First-principles data

| formula | system | functional | remark | result |
|---|---|---|---|---|
| bilayer of GaSe-type Ga2SSe (S-Ga-Ga-Se from the bottom) on ZrS2 in AbC CaaC stacking | sites labeled bottom to top, uppercase for anions and lowercase for cations, strained to the same lattice parameter | optB86b-vdW | not checked against measurements; sensitive to the choice of valence shells | energy relative to AbC AbbA stacking 76.62 meV per unit cell; interlayer spacing between the facing atomic planes 3.586 Å |
| amorphous SiO2 with 4.1 nm⁻² Si-CH3 | one impact of a neutral 25 eV Xe atom, normal incidence (θ = 0°), target point 0.1 Å from the highest Si atom, passing 1.28 Å from H 1.7 Å above the top and 1.40 Å from C 0.8 Å above the top, slab held at 0 K, depth below the uppermost host atom (negative values above it) | r2SCAN molecular dynamics | the total energy wasn't well conserved; one trajectory, not a mean; a learned potential made the glass | kinetic energy of the slab (at 479.1 fs) 5.89 eV; kinetic energy of the slab (at 519.6 fs) 5.28 eV |